Simulation summary

crystal & space group & case & functional & remark & result & observed \\
\hline
cubic MgMo$_{2}$O$_{4}$ & Fd-3m & pressurized to 3 GPa & WC & - & electronic density of states near the Fermi level (within about 0.4 eV) 0.469 states/eV per atom & - \\
Y2MnFe3Al4C2 & Fmmm & - & r2SCAN+rVV10 & - & electronic density of states near the Fermi level (within about 0.4 eV) 0.550 states/eV per atom & - \\
tetragonal BaNi$_{4}$Si$_{4}$Sr$_{3}$ & I4mm & - & optPBE-vdW & - & electronic density of states near the Fermi level (within about 0.4 eV) 0.708 states/eV per atom & - \\
4Hb-S$_{2}$Ta & P6$_{3}$/mmc & - & r2SCAN+D3(BJ) & - & electronic density of states near the Fermi level (within about 0.4 eV) 0.512 states/eV per atom & - \\
tetragonal CLa & I4/mmm & - & PBEsol & - & electronic density of states near the Fermi level (within about 0.4 eV) 0.596 states/eV per atom & - \\
triclinic S$_{8}$SnTiWZr & P-1 & - & PBEsol & - & electronic density of states near the Fermi level (within about 0.4 eV) 0.355 states/eV per atom & - \\
hexagonal C$_{2}$SiTi$_{2}$V & P-6m2 & - & MS-B86bl & - & electronic density of states near the Fermi level (within about 0.4 eV) 0.403 states/eV per atom & - \\
orthorhombic AlTiW$_{2}$ & Imm2 & - & HSE06 & - & electronic density of states near the Fermi level (within about 0.4 eV) 0.460 states/eV per atom & - \\
La2Ag2ZnHgGa4 & C222 & - & LDA & - & electronic density of states near the Fermi level (within about 0.4 eV) 0.426 states/eV per atom & - \\
Mn2RuAl2Ga & I4mm & - & optB88-vdW & - & electronic density of states near the Fermi level (within about 0.4 eV) 0.793 states/eV per atom; spin polarization P close to the Fermi level -50.59 %; largest single-site spin moment (m$_{max}$) 2.410 μB & - \\
tetragonal AlPtRuTi & I-4m2 & - & HSE06 & - & electronic density of states near the Fermi level (within about 0.4 eV) 0.208 states/eV per atom; maximum zone-centre vibrational frequency of the computational cell 398.9 cm-1 & - \\
ZrSe & P4/nmm & - & optB88-vdW & - & electronic density of states near the Fermi level (within about 0.4 eV) 0.619 states/eV per atom & - \\
tetragonal Cr$_{3}$N$_{4}$RuTa$_{4}$ & I4mm & - & mBEEF & doubtful & electronic density of states near the Fermi level (within about 0.4 eV) 0.435 states/eV per atom & - \\
trigonal BaCoIrO$_{6}$ & P312 & - & LDA & - & electronic density of states near the Fermi level (within about 0.4 eV) 0.587 states/eV per atom; energy relative to the composition-weighted average of BaIr$_{2}$O$_{6}$ and BaCo$_{2}$O$_{6}$ in their P-31m forms -56.15 meV/atom; G$_{VRH}$ 39.00 GPa; Hill-averaged Young's modulus 104.5 GPa; maximum zone-centre vibrational frequency of the computational cell 727.9 cm-1; isotropic Poisson ratio (VRH) 0.340 & - \\
CaF2-type CoSi$_{2}$ & - & - & PBEsol & - & electronic density of states near the Fermi level (within about 0.4 eV) 0.324 states/eV per atom; G$_{VRH}$ 81.80 GPa; Hill-averaged Young's modulus 215.4 GPa; C11 274.2 GPa; C12 156.6 GPa; C44 102.0 GPa & Young's modulus = 160 GPa, C11 = 225 GPa (single crystal, 298 K, ultrasonic), C12 = 138 GPa (single crystal, 298 K, ultrasonic), C44 = 84 GPa (single crystal, 298 K, ultrasonic) \\
orthorhombic NiPtSi$_{2}$Ti$_{2}$ & Pmn2$_{1}$ & constrained to the Ti$_{2}$PtPdSi$_{2}$ lattice & WC & doubtful: the average over energy may be far from the value at the Fermi level itself, and can even change the other way & electronic density of states near the Fermi level (within about 0.4 eV) 0.548 states/eV per atom & - \\
orthorhombic Se$_{2}$Ti & Pbcn & ε$_{biax}$ = -2.4% in the (001) plane, all other strains zero & GFN1-xTB (tight binding) & doubtful: it relaxed to a cell whose proportions differ from the given one's by over 8% & electronic density of states near the Fermi level (within about 0.4 eV) 1.673 states/eV per atom; strain energy per atom 12.64 meV/atom; half-trace of the in-plane stress tensor (compression negative) -4.199 GPa & - \\
NbS2 & C2/m & - & HSE06+D3(BJ) & - & electronic density of states near the Fermi level (within about 0.4 eV) 0.400 states/eV per atom & - \\
diamond cubic Sn & - & - & rSCAN & - & electronic density of states near the Fermi level (within about 0.4 eV) 0.061 states/eV per atom & - \\
tetragonal CdSc$_{4}$Zr & P4/mmm & - & HSE06 & - & electronic density of states near the Fermi level (within about 0.4 eV) 1.037 states/eV per atom & - \\
monoclinic Al$_{2}$Cd$_{3}$Si$_{2}$Sr$_{2}$Zn & C2 & - & r2SCAN+D3(BJ) & - & electronic density of states near the Fermi level (within about 0.4 eV) 0.227 states/eV per atom & - \\
orthorhombic BaMn$_{2}$Sb$_{2}$Sn$_{2}$Sr & Amm2 & - & r2SCAN & - & electronic density of states near the Fermi level (within about 0.4 eV) 0.454 states/eV per atom; spin polarization P close to the Fermi level -10.57 %; maximum zone-centre vibrational frequency of the computational cell 193.5 cm-1; largest single-site spin moment (m$_{max}$) 4.275 μB; energy relative to the composition-weighted average of BaMnSnSb and SrMnSnSb in their Cmcm forms 2.757 meV/atom & - \\
monoclinic CdIn$_{3}$Mg$_{2}$Sc$_{6}$ & C2/m & +1.2% (100) biaxial strain & AM05 & - & electronic density of states near the Fermi level (within about 0.4 eV) 0.923 states/eV per atom & - \\
cubic Ge$_{3}$P$_{4}$ & Fd-3m & - & optB86b-vdW & - & electronic density of states near the Fermi level (within about 0.4 eV) 0.489 states/eV per atom & - \\
monoclinic GeMoO$_{2}$ & C2/m & constrained to the MoSnO$_{2}$ lattice & LDA & doubtful: the run may have ended in a false, metastable or unconverged electronic or spin state & electronic density of states near the Fermi level (within about 0.4 eV) 0.838 states/eV per atom; largest single-site spin moment (m$_{max}$) 0.000 μB & - \\
ZrNb2ReS8 & P3m1 & -1.6% biaxial strain in the (0001) plane & HSE06+D3(BJ) & - & electronic density of states near the Fermi level (within about 0.4 eV) 0.307 states/eV per atom; largest single-site spin moment (m$_{max}$) 0.536 μB & - \\
Ru3CdSiGe & I4/mmm & on the lattice of Ru3ZnSiGe & rev-vdW-DF2 & - & electronic density of states near the Fermi level (within about 0.4 eV) 0.540 states/eV per atom & - \\
cubic CdMg$_{2}$Nd & Fm-3m & - & PBEsol+U & doubtful: the run may have ended in a false, metastable or unconverged electronic or spin state & electronic density of states near the Fermi level (within about 0.4 eV) 1.264 states/eV per atom; spin polarization P close to the Fermi level 59.53 %; largest single-site spin moment (m$_{max}$) 3.667 μB & - \\
monoclinic ordered Co$_{5}$Si$_{0.5}$Ge$_{0.5}$ & C2/m & - & AM05 & - & electronic density of states near the Fermi level (within about 0.4 eV) 1.334 states/eV per atom; spin polarization P close to the Fermi level -53.69 %; largest single-site spin moment (m$_{max}$) 1.388 μB & - \\
SnTi2Se6 & R-3 & - & r2SCAN+D3(BJ) & - & electronic density of states near the Fermi level (within about 0.4 eV) 0.257 states/eV per atom; maximum zone-centre vibrational frequency of the computational cell 289.9 cm-1 & - \\
L12 CuPd$_{3}$ & - & - & optPBE-vdW & - & electronic density of states near the Fermi level (within about 0.4 eV) 1.027 states/eV per atom & - \\
Ga2NP & Cm & - & rVV10 & - & electronic density of states near the Fermi level (within about 0.4 eV) 0.084 states/eV per atom; maximum zone-centre vibrational frequency of the computational cell 538.0 cm-1 & - \\